Calculated properties

r²SCAN gives gallium substituting for silicon in 4H-SiC (ground-state structure at each charge state q) (remark: not checked against measurements) a minimum principal component of the elastic dipole tensor for q = 0 (positive = expansive) of 0.4 eV, a P2 (q = 0), elastic dipole tensor eigenvalue with P1 ≤ P2 ≤ P3 (positive for expansion) of 8.7 eV and a largest principal value of the elastic dipole tensor in charge state 0 (positive for lattice expansion) of 8.7 eV.

HSE06 gives W on Hf's site next to a vacancy of O in monoclinic HfO2 (space group P21/c) (in its lowest form at each charge) (remark: the supercell may bias an open shell's anisotropy; not checked against measurements) a minimum principal component of the elastic dipole tensor, charge state +1, Fermi level at the valence band maximum (positive for expansion) of -9.3 eV, an intermediate principal value of the elastic dipole tensor (positive = expansive) for charge state +1, Fermi level at the VBM of -8.4 eV and a largest elastic dipole eigenvalue at charge +1, Fermi energy at the valence-band maximum (positive if the lattice expands) of -2.8 eV.